- VNi intermetallic (I4_1/amd): HSE06 density of states within about 0.2 eV of the Fermi level 0.419 states/eV per atom, spin polarisation near the Fermi level -4.63 %, largest spin moment on one atom 1.337 μB
- BaAu2Al2 intermetallic (I4/mmm), at 0.5 GPa: PBEsol density of states within about 0.2 eV of the Fermi level 0.660 states/eV per atom, enthalpy relative to the P4/nmm structure 70.83 meV/atom
- 1T-titanium ditelluride (P-3m1), +1% uniaxial strain along [11-20], other dimensions held: HISS density of states within about 0.2 eV of the Fermi level 0.234 states/eV per atom, mean Fermi velocity 4.404 10⁵ m/s
- PuRh3 intermetallic (Pm-3m), +3.6% biaxial strain in the (111) plane: LDA density of states within about 0.2 eV of the Fermi level 4.068 states/eV per atom, mean Fermi velocity 0.955 10⁵ m/s, energy relative to the unstrained cell 34.16 meV/atom, mean in-plane stress, positive in tension 9.562 GPa
- SnAsTe3 (P2_1/m): HSE06 density of states within about 0.2 eV of the Fermi level 0.354 states/eV per atom
- iridium palladium silver oxide (IrPd2AgO6) (R3): LDA+U density of states within about 0.2 eV of the Fermi level 0.666 states/eV per atom
- iron palladium phosphide (FePdP) (P4/nmm): r2SCAN-L density of states within about 0.2 eV of the Fermi level 0.764 states/eV per atom, spin polarisation near the Fermi level -64.42 %, largest spin moment on one atom 0.845 μB
- vanadium cobalt germanide (VCoGe2) (P4/nmm): r2SCAN density of states within about 0.2 eV of the Fermi level 0.696 states/eV per atom, shear modulus (Hill average) 91.86 GPa, Young's modulus (Hill average) 230.3 GPa, elastic constant C11 269.5 GPa, elastic constant C12 125.5 GPa, elastic constant C13 94.61 GPa